First-principles data

GGA-PBE run on GeSi2C3 in P3m1 finished: lattice constant a = 3.154 Å, lattice constant c = 15.48 Å
r²SCAN run on HfTa2C3 in No. 164, V_{Ta}⁰ center, 24-atom cell finished: mean outward shift of the defect site's first shell of neighbours = 0.067 Å, largest shift of a host atom = 0.078 Å
PBEsol+D3(BJ) run on Ga2S2Se(100) surface in No. 44, 7.5 Å film finished: electron affinity = 4.0 eV
HSE06@PBE run on InGaAlP3 in P3m1, (11-20) surface, 4.0 Å film finished: electron affinity = 3.4 eV
PBE+D3(BJ) run on BiSbSe3 in No. 160, two-dimensional structure, 2 layers finished: mean distance to the nearest neighbour = 2.862 Å, height between the outermost atoms = 16.43 Å, mean spacing of the layers = 9.474 Å
MACE-MPA-0 (machine-learned potential) run on GeC3 in P-4m2 (remark: doubtful: the cell and its end members may not have kept one structure) finished: energy of mixing from C and Ge in the Fd-3m structure = 708.3 meV/atom
GGA-PBEsol run on MnFeNi in No. 107 (remark: doubtful) finished: net moment = 0.2 μB/atom
GGA-PBEsol run on Ba2ZrTiO6 in Fm-3m, Fe substituting for Ti, 1 in 4 finished: lattice constant a = 8.149 Å, mean distance from the doped site to its 6 nearest neighbours = 1.971 Å, change in volume per atom = -0.605 %
PET-OMat-S+D3(BJ) (machine-learned potential) run on YTaCl8 in No. 3 finished: shear modulus (Hill average) = 4.97 GPa, Young's modulus (Hill average) = 12.94 GPa, Poisson's ratio (Hill average) = 0.303
PET-OMat-S (machine-learned potential) run on Ta2NbAl9 in No. 12 finished: volume = 16 Å³/atom
PBE+D3(BJ) run on CuZn2As2O8 in P-1, (001) surface, 12.6 Å film finished: largest spin moment on one atom = 0.699 μB
MACE-MPA-0 (machine-learned potential) run on NaLiCdSiO4 in Pmm2 finished: highest zone-centre vibration of the computed cell = 772.2 cm⁻¹
GGA-PBEsol run on MgV2O6 in No. 38 finished: lattice constant a = 5.126 Å, lattice constant b = 5.425 Å, lattice constant c = 9.632 Å
HSE06@PBE run on rock-salt MgSe(110) surface, 9.7 Å film finished: ionization energy = 5.4 eV
PET-OMat-S (machine-learned potential) run on Ga2O3 in No. 2, V_{O}⁰ center (site 2 of 3), 30-atom cell, Ga-rich finished: defect formation energy = 1.5 eV
LDA run on PbSe, two-dimensional structure (remark: doubtful) finished: electron affinity = 4.8 eV